Computed values

compound; system; method; remark; ¹⁷O C_Q [MHz]
amorphous InGaZnO4 with a low mass density of 5.24 g cm⁻³; "O atom (bonded to 2 In and 1 Zn; 3.77 Å from the defect) at interstitial H (charge -1; as H on metal; nearest metals Ga at 1.5 Å, Ga at 2.8 Å, Zn at 3.0 Å, Ga at 3.1 Å and Zn at 3.7 Å)"; HSE06 on r²SCAN geometries; "such values missed their lab check; a learned potential made the glass; usually not the lowest form at this charge"; 3.39